Computed values

Calculations on SrAuP in P-6m2 with PBEsol yield a bulk modulus B of 73 GPa.